Simulation summary

compound & symmetry & system & functional & remark & typical nearest-neighbor distance d(Sb–Sb) [Å] & typical dNN(Sb→Al) [Å] & typical dNN(Sb→Ni) [Å] & typical nearest-neighbor distance d(Al–Al) [Å] & typical dNN(Al→Ni) [Å] & typical nearest-neighbor distance d(Ni–Ni) [Å] \\
\hline
NiAl & Pm-3m & randomly placed Sb atoms on Al sites, 11.8 per 100 lattice sites, or 24% of the Al sites & DFT-PBEsol & a cell changed shape, which a film might not allow & 3.16 & 2.90 & 2.55 & 2.81 & 2.44 & 2.77 \\